Calculated properties

MgHg3S4 in I-42m
functional: r²SCAN0+SOC
atomic volume: 24.5 Å³ per atom